DFT results

GGA-PBEsol gives As1 Ga2 P2 Sb1 (space group Imm2) a density of states within about 0.2 eV of the Fermi level of 0.166 states/eV per atom.